When HfInPt9Ti (space group I4/mmm, no. 139) is calculated with r2SCAN, the volume is 15.8 Å³ per atom.